WC gives the (110) surface plane of TiAu4 in #87 (thickness t = 4.6 Å) a calculated energy gap of 0.00 eV.

r²SCAN predicts that the (11-20) surface plane of ScInN2 in #166 (thickness t = 4.9 Å) has a work function φ of 4.13 eV.

HSE06 gives Li2La2Ge3 in #63 a calculated energy gap of 0.00 eV.

PBE+D3(BJ) predicts that a freestanding sheet of PbSiCS in #160 (2 layers thick) (remark: doubtful) has an EA of 3.91 eV.

MACE-MPA-0 (machine-learned potential) predicts that the (001) surface plane of MoP4 (molybdenum tetraphosphide) in #15 (thickness t = 8.1 Å) has a surface energy γ of 0.94 J/m^2.

LDA gives the (10-10) surface plane of wurtzite germanium carbide (H-capped slab of thickness 5.6 Å) an EA of 1.64 eV.

r²SCAN predicts that TiVCo2Si2 in Pmn21 has a DOS near EF (about ±0.4 eV) of 0.702 states/eV per atom.

r2SCAN+rVV10 predicts that the Cd_Ga defect (site 2 of 4) in Ga4N3P in #156 (1/16 substitution) (remark: doubtful: it includes the strain energy of another functional's geometry) has a substitution energy E_sub of 1.08 eV.

PET-MAD-S 1.6 (machine-learned potential) gives Pd3Zn in #194 a formation energy per atom of -0.35 eV per atom.

PET-OMat-S (machine-learned potential) predicts that a neutral Se vacancy in a sheet of GaSe (36-atom cell, Ga-rich) has a formation energy of 1.46 eV.

GGA-PBE gives HfNbN2 in #187 a DOS near EF (about ±0.4 eV) of 0.348 states/eV per atom.

GGA-PBEsol predicts that the (110) surface plane of MnFeNi in #107 (thickness t = 3.4 Å) has a mean nearest-neighbour distance of 2.388 Å, a height difference between the highest and lowest nuclei in the film of 2.065 Å and a shortest nearest-neighbor distance of 2.369 Å.

r2SCAN+rVV10 predicts that a freestanding sheet of ZrSnS2Se2 in #8 (2 layers thick) (remark: doubtful) has a work function φ of 6.26 eV.

PET-OMAD-S+D3(BJ) (machine-learned potential) predicts that WSSe in #160 has a V/N of 17.6 Å^3/atom.

LDA gives Zn4Te2SSe in #38 a V/N of 23.2 Å^3/atom.

SevenNet-0 (machine-learned potential) gives RbKSn2O3 in R-3m a V/N of 23.4 Å^3/atom.

GGA-PBEsol gives the neutral V_Si defect (site 1 of 2) in GeSi3O8 in #12 (36-atom supercell, elemental reference states) a formation energy of 14.48 eV.

r²SCAN predicts that rutile germanium oxide has a calculated Eg (direct) of 2.196 eV. When it is measured, the band gap is 4.68 eV (rutile).

r²SCAN predicts that the (100) surface plane of TaMoC2 in #44 (thickness t = 8.8 Å) has a work function φ of 4.02 eV.

GGA-PBEsol predicts that the (110) surface plane of full-Heusler FeCo2Ge (thickness t = 4.0 Å) has a mean nearest-neighbour distance of 2.354 Å, a height difference between the highest and lowest nuclei in the film of 2.259 Å and a shortest nearest-neighbor distance of 2.328 Å.

GGA-PBEsol predicts that the (001) surface plane of InGaBi2 in #115 (thickness t = 14.3 Å) has a calculated energy gap of 0.00 eV.

r²SCAN gives the (100) surface of HfTiO4 in C2/m (12.1 Å film) an EA of 4.31 eV.

SCAN gives the (010) surface plane of Ge4Si3C in #8 (thickness t = 7.5 Å) a DOS near EF (about ±0.2 eV) of 0.108 states/eV per atom.

r2SCAN+SOC gives the (0001) surface plane of D019 Mg3Sn (thickness t = 7.7 Å) a work function φ of 3.65 eV.